{"formula": "CdPSe2S", "sg": "No. 12", "xc": "PET-OMat-S+D3(BJ) (machine-learned potential)", "formation energy [eV per atom]": -0.4}
{"formula": "YIr3", "sg": "No. 12", "xc": "PBEsol", "formation energy [eV per atom]": -0.6}
{"formula": "Ta2Nb2CrN5", "sg": "No. 107", "xc": "BEEF-vdW", "remark": "not the ground state; doubtful: it includes the strain energy of another functional's geometry", "formation energy [eV per atom]": -0.8}
{"formula": "Ir8AgPtCu2", "sg": "No. 44", "xc": "PBEsol", "formation energy [eV per atom]": 0.3}
{"formula": "ZrSnTe4", "sg": "Imma", "xc": "LDA", "remark": "doubtful: it includes the strain energy of another functional's geometry", "formation energy [eV per atom]": -0.4}
{"formula": "ordered Si0.25Ge0.75C", "sg": "No. 8", "xc": "PET-OMat-S (machine-learned potential)", "formation energy [eV per atom]": 0.2}
{"formula": "Ta3V3Si2", "sg": "No. 155", "xc": "LDA", "formation energy [eV per atom]": -0.4}
{"formula": "CrMnNi4", "sg": "No. 38", "xc": "MACE-MPA-0 (machine-learned potential)", "formation energy [eV per atom]": 0.0}
{"formula": "RuCo2Ag", "sg": "P3m1", "xc": "r²SCAN+rVV10", "remark": "doubtful: it includes the strain energy of another functional's geometry", "formation energy [eV per atom]": 0.3}
{"formula": "ScAgZn2", "sg": "No. 225", "xc": "PBEsol", "formation energy [eV per atom]": -0.3}
{"formula": "cubic CABB", "xc": "PBEsol", "formation energy [eV per atom]": -1.3}
{"formula": "HfZr3GaSi", "sg": "C2", "xc": "PBEsol", "formation energy [eV per atom]": -0.7}
{"formula": "Sr2WO5", "sg": "No. 5", "xc": "r2SCAN", "formation energy [eV per atom]": -2.9}
{"formula": "OsRu2Pd4", "sg": "C2/m", "xc": "PET-MAD-S 1.6 (machine-learned potential)", "formation energy [eV per atom]": 0.2}
{"formula": "PtPdV6Si4", "sg": "No. 6", "xc": "PBEsol", "formation energy [eV per atom]": -0.5}
{"formula": "Li2RaSnSe4", "sg": "No. 121", "xc": "SCAN", "remark": "doubtful: it includes the strain energy of another functional's geometry", "formation energy [eV per atom]": -1.3}
{"formula": "BaCuGa3", "sg": "No. 107", "xc": "r²SCAN-L", "remark": "doubtful: it includes the strain energy of another functional's geometry", "formation energy [eV per atom]": -0.4}
{"formula": "Co2Pd2PtMn4", "sg": "No. 12", "xc": "r2SCAN", "remark": "doubtful: it includes the strain energy of another functional's geometry", "formation energy [eV per atom]": -0.2}
{"formula": "ordered Zr0.5Ti0.5TaSnTe6", "sg": "No. 1", "xc": "rVV10", "formation energy [eV per atom]": -0.4}
{"formula": "ordered CaRhFeAs0.5P1.5", "sg": "No. 5", "xc": "r2SCAN", "formation energy [eV per atom]": -0.8}
{"formula": "La2YLuO4Te2", "sg": "No. 38", "xc": "SevenNet-l3i5 (machine-learned potential)", "formation energy [eV per atom]": -3.0}
{"formula": "Mn2FePtNiPd7", "sg": "No. 8", "xc": "PET-OMat-S (machine-learned potential)", "formation energy [eV per atom]": -0.2}
{"formula": "CaCu4P2", "sg": "No. 136", "xc": "BLYP", "remark": "doubtful: it includes the strain energy of another functional's geometry", "formation energy [eV per atom]": -0.4}
{"formula": "BaGaSnSb3", "sg": "P21/m", "xc": "r2SCAN", "remark": "doubtful: it includes the strain energy of another functional's geometry", "formation energy [eV per atom]": -0.4}